First-principles data

Formula & Symmetry & Case & Functional & Remark & Result \\
\hline
MoNb5Pt4 & #123 & - & DFT (r2SCAN) & - & heat of formation -0.4 eV per atom \\
B6Bi3PSb2 & #156 & uniaxial strain ∥ [1-100]: +2.4% & hybrid DFT (HSE06) & - & volume 18 A^3/atom \\
AuSr4Zn3 & #25 & under biaxial strain of -3% in the (001) plane & DFT (PBEsol) & - & volume 29 A^3/atom \\
Al2As3N3P2 & #8 & - & DFT (PBEsol) & - & volume 17 A^3/atom \\
CdPbRb2Te4 & #125 & - & DFT (r2SCAN) & - & mass density 5.515 g/cm³; avg. NN distance rNN 3.110 Å; cell length a 8.933 Å; unit-cell edge length c 7.554 Å \\
CoCu2 & #164 & under biaxial strain of -1.5% in the (0001) plane & DFT (PBEsol) & - & electronic density of states near the Fermi level (within about 0.2 eV) 0.758 states/eV per atom; mean carrier speed at the Fermi energy 3.980 10⁵ m/s; spin polarisation near the Fermi level -52.44 %; maximum spin magnetic moment on a single atom 1.461 μB; MCA energy (positive for easy-axis anisotropy) 0.013 meV per atom; volumetric magnetocrystalline anisotropy Kmc (positive for easy axis, negative for easy plane) 0.190 MJ/m³ \\
Ge6HfNi6 & #191 & under biaxial strain of +1.5% in the (0001) plane & GAM & - & volume 13 A^3/atom \\
Al4MgY & #216 & fixed CaMgAl4 cell & HSE12s & - & electronic density of states near the Fermi level (within about 0.2 eV) 0.510 states/eV per atom \\
AlAu2GaS4 & #23 & - & GW (G0W0 from HSE06) & - & calculated minimum direct band gap 2.130 eV \\
RuCuAl4 & C2/m & +3% uniaxial strain along [100] & revTPSS & - & electronic density of states near the Fermi level (within about 0.2 eV) 0.245 states/eV per atom \\
AgAl4Co2 & #166 & ferromagnetic & DFT (r2SCAN) & doubtful: it includes the strain energy of another functional's geometry & heat of formation -0.1 eV per atom \\
AgBi2Hg2La & #164 & - & HSE12s & - & calculated energy band gap 0.0 eV \\
Sr3WS6 & C2/m & - & hybrid DFT (HSE06) & - & cell length a 11.92 Å; b lattice parameter 7.066 Å; unit-cell edge length c 7.197 Å; mass density 4.147 g/cm³; avg. NN distance rNN 2.548 Å; cell angle beta (conventional cell) 122.4 ° \\
Co4Ir & #12 & uniaxial strain ∥ [100]: -2.4% & SOGGA & - & total magnetic moment per atom 1.2 Bohr magnetons per atom \\
CaTiSeO6 & P-31c & - & SevenNet-0 (machine-learned potential) & - & bulk modulus B0 100 GPa \\
SnGeSb & P-3m1 & - & vdW-DF2 & - & heat of formation 0.1 eV per atom \\